Computed values

Q: What does G₀W₀@r2SCAN + r2SCAN relaxation energies give for Zr on Zn's site in MgZn7Se8 (space group F-43m) (an ordered alloy, on the 4b site with 4 Se neighbours at a mean 2.47 Å) (remark: less sure for a partly filled d or f shell; the host's gap may be too narrow; not converged with the cell's size; not checked against measurements)?
A: The double donor level (+/2+) above Ev is 1.74 eV.

Q: What does DFT-HSE06 give for Ti at an interstitial site in 2H-MoTe₂ (space group P6₃/mmc, hexagonal) (remark: a lower state may be missing; less sure for a partly filled d or f shell; this method missed its lab check)?
A: The acceptor level (-/0) above Ev is 0.85 eV and the acceptor level (-/0) below Ec is 0.36 eV.

Task: estimate the DFT-r2SCAN result for C on the O site in o-HfO₂ (space group Pca2₁, orthorhombic) (at the O site with 3 Hf neighbors (average distance 2.10 Å), spin moment 0 μB in the 0 charge state and 1 μB in the -1 charge state, with the -1 charge state in a metastable structure) (remark: this method missed its lab check).
Answer: acceptor level (-/0) above Ev 2.15 eV and acceptor level (-/0) below Ec 2.79 eV

Q: What does DFT-r2SCAN give for Hf on Al's site next to a vacancy of N in wurtzite AlN (space group P63mc) (net spin 1 μB at charge +3 and 0 μB at charge +2) (remark: the pair isn't bound at some charges; one charge would lose its carrier to a band; this method missed its lab check)?
A: The triple donor level (2+/3+) above Ev is -0.03 eV and the triple donor level (2+/3+) below Ec is 4.93 eV.

Q: What does DD-r2SCAN give for a pair made of an O vacancy defect and C on the Al site in alpha-Al₂O₃ (net spin moment: 1 μB for charge -2, 0 μB for charge -3, metastable defect configuration for charge -2) (remark: it has rearranged away from the named sites; the same atoms are lower as another defect; one charge is never the lowest (negative U); a lower electronic state was found)?
A: The triple acceptor level (3-/2-) above Ev is 3.81 eV and the triple acceptor level (3-/2-) below Ec is 6.34 eV.

Q: What does r2SCAN with HSE06 band edges give for N on the O site in Dy₂O₃ (space group Ia3̄, cubic) (remark: an unsure finite-size correction; the host's gap may be too narrow; this method missed its lab check; 4f levels left out)?
A: The transition level (2+/4+) above Ev is 1.15 eV and the transition level (2+/4+) below Ec is 4.30 eV.

Q: What does HISS give for a pair made of F on the C site and a C-on-Si antisite defect in 4H-SiC (hexagonal Si site plus cubic (k) C site, M(q = +1) = 0 μ_B, M(q = 0) = 1 μ_B) (remark: may be a broken-symmetry spin state; this method missed its lab check)?
A: The donor level (0/+) above Ev is 2.36 eV and the donor level (0/+) below Ec is 1.32 eV.

Q: What does DFT-HSE06 give for Ti on W's site in free-standing monolayer WS2 (2H) under 2% biaxial tension (remark: a charge is only barely stable; such values missed their lab check)?
A: The double acceptor level (2-/-) above Ev is 1.84 eV, the double acceptor level (2-/-) below Ec is 0.04 eV and the position of the -1/-2 defect transition level relative to E_vac is -4.19 eV.